scalar-relativistic MP2 predicts that the Zn + Ta system (two neutral atoms in free space) (lowest-energy state found, zero impact parameter, as a function of c.m. collision energy) (remark: not checked against measurements) has a minimum interatomic separation R_min in a collision at 300 eV of 0.867 angstrom. scalar-relativistic LDA predicts that the Ag + Cd system (two neutral atoms in free space) (lowest-energy state found, zero impact parameter, as a function of c.m. collision energy) (remark: not checked against measurements) has a minimum interatomic separation R_min in a collision at 1000 eV of 0.708 angstrom and a minimum interatomic separation R_min in a collision at 3000 eV of 0.511 angstrom.